aqueous oxidation of the Si-H bond of Si(OSiH3)3-H (a cluster model of silicon's native oxide) by ClO⁻, 3 more waters included explicitly, 1 mol dm⁻³ etchant, oxidation proceeds stepwise | LC-ωPBE-D3(BJ)/SMD//B3LYP-D4 (remark: this method missed its lab check) | free energy of the pre-reaction complex with respect to the isolated reactants at 25 °C 42.7 kJ mol⁻¹ | ΔG of TS1 for Si-O bond formation at 25 °C with respect to the separate reactants 48.7 kJ mol⁻¹ | Gibbs free energy of the intermediate (adduct) relative to the separated reactants at 25 °C 37.9 kJ mol⁻¹ | Gibbs energy of the second transition state relative to the separated reactants (H-O forms, Si-H breaks and O-Cl breaks, 25 °C) 93.7 kJ/mol | ΔGPC relative to isolated reactants (T = 25 °C) -401.7 kJ mol⁻¹
B–O bond cleavage in the borosilicate glass cluster model [B(OH)F2-OSiH3]⁻ by OH⁻ in aqueous solution, 3 additional explicit water molecules, 1 M etchant, dissociative pathway | PBE0-D3(BJ)/SMD//B3LYP-D4 (remark: this method missed its lab check; continuum solvation is poor at so high a charge) | free energy of the pre-reaction complex with respect to the isolated reactants at 25 °C 30.8 kJ mol⁻¹ | Gibbs energy of the first transition state relative to the separated reactants (B-O breaks, 25 °C) 89.9 kJ/mol | G_rel of the intermediate (bond cleaved without replacement, T = 25 °C, isolated reactants as zero) 66.9 kJ mol⁻¹ | ΔG(TS2, B–O formation + H transfer) vs. separated reactants at 25 °C 90.5 kJ mol⁻¹ | ΔGPC relative to isolated reactants (T = 25 °C) 9.5 kJ mol⁻¹
Hf–N bond cleavage in Hf(OH)3-NHHf(OH)3 (a cluster model of the oxidized hafnium nitride surface) by F⁻ in aqueous solution, 3 added explicit waters, c(etchant) = 1 mol/L, via initial addition of the new group to the metal | PBE0-D3(BJ)/SMD//B3LYP-D4 (remark: this method missed its lab check; includes the metal's uptake of water; the metal may hold too few waters; forms with a further bridge, which can be much lower, were left out) | free energy of the pre-reaction complex with respect to the isolated reactants at 25 °C -111.3 kJ mol⁻¹ | Gibbs energy of activation for TS1 measured from the separated reactants (Hf-F formation and H transfer, 25 °C) -101.2 kJ mol⁻¹ | G(intermediate) − G(separated reactants) at 25 °C (bond intact, new non-aqua ligand on the metal) -164.1 kJ mol⁻¹ | free energy of the second transition state (Hf–N bond breaking) relative to the isolated reactants at 25 °C -89.4 kJ mol⁻¹ | ΔGPC relative to isolated reactants (T = 25 °C) -195.5 kJ mol⁻¹
wet-etch reaction in which aqueous F⁻ breaks the Si-Si bond of silicon modeled as a Si(SiH3)F2-SiH3 cluster, extra explicit waters: 3, etchant: 1 M, mechanism: associative | r²SCAN-D4/SMD//B3LYP-D4 (remark: this method missed its lab check) | free energy of the pre-reaction complex with respect to the isolated reactants at 25 °C 28.5 kJ mol⁻¹ | Gibbs free energy of the first intermediate (adduct) relative to the separated reactants at 25 °C -7.6 kJ mol⁻¹ | Gibbs energy of the 2nd intermediate with respect to the infinitely separated reactants at 25 °C (bond ruptured, new group attached to the centre) 46.1 kJ mol⁻¹ | Gibbs free energy of TS3 (Si–O bond formation with H transfer) relative to the separated reactants at 25 °C 46.5 kJ mol⁻¹ | ΔGPC relative to isolated reactants (T = 25 °C) -121.5 kJ mol⁻¹
the aqueous cleavage of the Si-Ge bond of Si(GeH3)(OH)2-GeH3 (a cluster model of SiGe) by HF2⁻, 3 further explicit waters, etchant at 1 mol/L, associative path | LC-ωPBE-D3(BJ)/SMD//B3LYP-D4 (remark: this method missed its lab check) | free energy of the pre-reaction complex with respect to the isolated reactants at 25 °C 20.4 kJ mol⁻¹ | ΔG of TS1 for Si-F bond formation at 25 °C with respect to the separate reactants 57.0 kJ mol⁻¹ | Gibbs free energy of the first intermediate (adduct) relative to the separated reactants at 25 °C 41.9 kJ mol⁻¹ | free energy of the second transition state (Si–Ge bond breaking) relative to the isolated reactants at 25 °C 61.2 kJ mol⁻¹ | Gibbs energy of the 2nd intermediate with respect to the infinitely separated reactants at 25 °C (bond ruptured, new group attached to the centre) 43.2 kJ mol⁻¹ | ΔG(TS3, H transfer) vs. separated reactants at 25 °C 51.7 kJ mol⁻¹
Si–O bond cleavage in Si(OSiH3)F2-OSiH3 (a cluster model of SiO2) by NH2O⁻ in aqueous solution, extra explicit waters: 3, etchant: 1 M, mechanism: associative | ωB97M-V/C-PCM//B3LYP-D4 (remark: this method missed its lab check) | free energy of the pre-reaction complex with respect to the isolated reactants at 25 °C 19.9 kJ mol⁻¹ | Gibbs energy of activation for TS1 measured from the separated reactants (Si-O formation and H transfer, 25 °C) 24.0 kJ mol⁻¹ | Gibbs free energy of the first intermediate (adduct) relative to the separated reactants at 25 °C -70.5 kJ mol⁻¹ | ΔG_TS2 relative to the free reactants (Si-O bond forming, T = 25 °C) -16.7 kJ mol⁻¹ | Gibbs energy ΔG of the 2nd intermediate (addition complex) relative to the infinitely separated reactants at 25 °C -43.8 kJ mol⁻¹ | ΔG(TS3, Si–O cleavage) vs. separated reactants at 25 °C 5.4 kJ mol⁻¹
Si-O bond breaking by F⁻(aq) in SiO2 modeled as a Si(OH)F2-OSi(OH)3 cluster, extra explicit waters: 3, etchant: 1 M, mechanism: associative | r²SCAN-D4/SMD//B3LYP-D4 (remark: this method missed its lab check) | free energy of the pre-reaction complex with respect to the isolated reactants at 25 °C -23.5 kJ mol⁻¹ | ΔG of TS1 for Si-F bond formation at 25 °C with respect to the separate reactants -1.9 kJ mol⁻¹ | Gibbs free energy of the first intermediate (adduct) relative to the separated reactants at 25 °C -33.0 kJ mol⁻¹ | ΔG_TS2 relative to the free reactants (Si-O bond forming, T = 25 °C) 6.1 kJ mol⁻¹ | Gibbs energy ΔG of the 2nd intermediate (addition complex) relative to the infinitely separated reactants at 25 °C -0.4 kJ mol⁻¹ | ΔG‡(TS3) relative to separated reactants (Si–O scission + 3 H transfers, 25 °C) 26.8 kJ mol⁻¹
aqueous oxidation of the Si-Si bond of SiHF-Si on an edge of a ten-atom cage cut from silicon and capped with H, as on a (100) face (a cluster model of silicon) by peracetic acid, 3 more waters included explicitly, 1 mol dm⁻³ etchant, oxidation proceeds stepwise | LC-ωPBE-D3(BJ)/SMD//B3LYP-D4 (remark: this method missed its lab check) | free energy of the pre-reaction complex with respect to the isolated reactants at 25 °C 21.5 kJ mol⁻¹ | Gibbs free energy of the intermediate (adduct) relative to the separated reactants at 25 °C 35.2 kJ mol⁻¹ | ΔGPC relative to isolated reactants (T = 25 °C) -475.9 kJ mol⁻¹
Ge–H bond-breaking reaction between HF and the Ge(GeH3)F2–H cluster model of Ge in water, extra explicit waters: 3, etchant: 1 M, mechanism: associative | ωB97M-V/SMD//B3LYP-D4 (remark: this method missed its lab check) | free energy of the pre-reaction complex with respect to the isolated reactants at 25 °C 27.6 kJ mol⁻¹ | Gibbs energy of activation for TS1 measured from the separated reactants (Ge-F formation and H transfer, 25 °C) 28.3 kJ mol⁻¹ | Gibbs free energy of the intermediate (adduct) relative to the separated reactants at 25 °C 27.3 kJ mol⁻¹ | ΔG‡ of TS2 (Ge–H scission with H transfer, 25 °C) measured from the separated reactants 116.8 kJ mol⁻¹ | ΔGPC relative to isolated reactants (T = 25 °C) -7.8 kJ mol⁻¹
the aqueous cleavage of the Ge-Si bond of Ge(OH)2F-SiH3 (a cluster model of SiGe) by F⁻, 3 further explicit waters, etchant at 1 mol/L, associative path | ωB97M-V/C-PCM//B3LYP-D4 (remark: this method missed its lab check) | free energy of the pre-reaction complex with respect to the isolated reactants at 25 °C 13.2 kJ mol⁻¹ | Gibbs free energy of the first intermediate (adduct) relative to the separated reactants at 25 °C -7.0 kJ mol⁻¹ | free energy of the second transition state (Ge–Si bond breaking) relative to the isolated reactants at 25 °C 142.4 kJ mol⁻¹ | Gibbs energy of the 2nd intermediate with respect to the infinitely separated reactants at 25 °C (bond ruptured, new group attached to the centre) 139.4 kJ mol⁻¹ | ΔGPC relative to isolated reactants (T = 25 °C) -35.6 kJ mol⁻¹
the aqueous cleavage of the Si-B bond of SiH2(OH)-BH3⁻ (a cluster model of boron-doped silicon) by water, 3 further explicit waters, in pure water, direct path with no adduct | PBE0-D3(BJ)/SMD//B3LYP-D4 (remark: this method missed its lab check) | free energy of the pre-reaction complex with respect to the isolated reactants at 25 °C 11.4 kJ mol⁻¹ | G(TS1) − G(separated reactants) for H transfer at 25 °C 129.8 kJ mol⁻¹ | free energy ΔG_int at 25 °C of the reaction intermediate prior to bond scission relative to the free reactants 46.6 kJ mol⁻¹ | Gibbs energy of the second transition state relative to the separated reactants (Si-O forms and Si-B breaks, 25 °C) 60.4 kJ/mol | ΔGPC relative to isolated reactants (T = 25 °C) -71.4 kJ mol⁻¹
hydrolysis of the Si–Ge bond in the SiGe cluster model SiH(GeH3)(OH)-GeH3 by H2O in aqueous solution, 3 additional explicit water molecules, pure water, direct pathway without an adduct | r²SCAN-D4/SMD//B3LYP-D4 (remark: this method missed its lab check) | free energy of the pre-reaction complex with respect to the isolated reactants at 25 °C 8.0 kJ mol⁻¹ | ΔG_TS1 vs. isolated reactants (Si-O forms, Si-Ge breaks, H transfer, 25 °C) 77.9 kJ mol⁻¹ | Gibbs free energy of the intermediate (bond cleaved, new group on the central atom) relative to the separated reactants at 25 °C 56.5 kJ mol⁻¹ | ΔGPC relative to isolated reactants (T = 25 °C) -65.6 kJ mol⁻¹